DFT results

LiCeZnAs2 in P3m1 / r2SCAN+rVV10 / shear modulus: 45 GPa / Young's modulus: 109 GPa
LiPt in P-6m2 / r²SCAN / shear modulus: 56 GPa / Young's modulus: 145 GPa
Cu8Ga7WO16 in P1 / r²SCAN / shear modulus: 33 GPa / Young's modulus: 89 GPa
Ca3Pt2Zn2P4 in P-3m1 / r²SCAN / shear modulus: 44 GPa / Young's modulus: 113 GPa
NaBe7Sn8As16 in I-4 / r²SCAN / shear modulus: 33 GPa / Young's modulus: 84 GPa
C49 titanium disilicide / LDA / shear modulus: 122 GPa / Young's modulus: 286 GPa; vs experimental value: TiSi2 (C49, Cmcm): Young's modulus = 142 GPa (film, wafer curvature); TiSi2 (Fddd): shear modulus = 115 GPa
Nb4MoSe10 in R3m / r²SCAN / shear modulus: 20 GPa / Young's modulus: 51 GPa
Mg3TiO2(BO3)2 in Pmc21 / r²SCAN / shear modulus: 73 GPa / Young's modulus: 187 GPa
MnFeCo2P2 in Pmc21 / r²SCAN / shear modulus: 107 GPa / Young's modulus: 273 GPa
YMn2O5 in Pbam / r2SCAN+rVV10 / shear modulus: 94 GPa / Young's modulus: 241 GPa
La4Al2O in I4/mmm / r²SCAN / shear modulus: 23 GPa / Young's modulus: 60 GPa
Rb2TiTe2Se in P-1 / r2SCAN+rVV10 / shear modulus: 6 GPa / Young's modulus: 17 GPa
LiPr2(CN2)2F3 in C2/c / r²SCAN / shear modulus: 42 GPa / Young's modulus: 111 GPa
ScNiAl in P-62m / r²SCAN / shear modulus: 32 GPa / Young's modulus: 87 GPa
ScZn2Ge2 in Cmcm / r²SCAN / shear modulus: 59 GPa / Young's modulus: 145 GPa
NaSrSnNbO6 in F-43m / r²SCAN / shear modulus: 102 GPa / Young's modulus: 257 GPa